transition-state theory on optB88-vdW//r2SCAN+rVV10 run on clean (110) facet of Mo, reaction [C6H6N]* + MoOCl4 → Cl* + [C6H6N]MoOCl3* at a full inhibitor layer of aniline (bound by aniline → C6H6N* + ½ H2; 2.6 per nm²), lateral cell area 1.54 nm², under 10 Pa of gas (remark: not checked against measurements; each molecule is taken to wait as the bound ion; the adsorbed precursor is ionized, so this holds only at about one per cell; the product can fall back, so it assumes a further step that takes 1 s; with estimated vibrations) finished: log10 of the net rate per site in s⁻¹, ignoring competing reactions (250 °C) = -8.3, log10 of the net rate per site in s⁻¹, ignoring competing reactions (400 °C) = -6.6, log10 of the net rate per site in s⁻¹, ignoring competing reactions (550 °C) = -5.6
r²SCAN run on amorphous InGaZnO4 cooled from the melt at 3 K/ps, O atom (bonded to 2 Ga and 2 Zn at 1.85 to 2.13 Å), sample 5, generated by quenching, no defect introduced (remark: such values missed their lab check; a learned potential made the glass) finished: quadrupole coupling C_Q of ¹⁷O = -3.44 MHz, field-gradient asymmetry η = 0.50
r2SCAN+rVV10 run on Si dangling bond back-bonded to three Si atoms near the HfO2/Si(001) interface, 0.6 Å into the Si from interface 1, the upper (001) face of Si against HfO2, total charge 0, reaction: Si• + H2O → Si-OH + H (remark: one path at one site in one model; the released atom ends up bonded, not free; an end point may not be fully relaxed; more than one step, with one saddle converged; not checked against measurements) finished: energy of the transition state relative to the neutral dangling bond alone and H2O in the gas = 0.98 eV
r2SCAN+rVV10 run on clean AlN(10-10) surface, reaction AlCl3(g) → AlCl2* + Cl* (dissociative adsorption; AlCl2 goes to the N atom and Cl to the Al atom) at two bonded surface atoms (bare Al and bare N), in-plane supercell area 1.23 nm² (remark: not checked against measurements) finished: adsorption energy before reaction (negative if bound) = -4.28 eV, reaction energy (from the separated reactants to the product) = -4.38 eV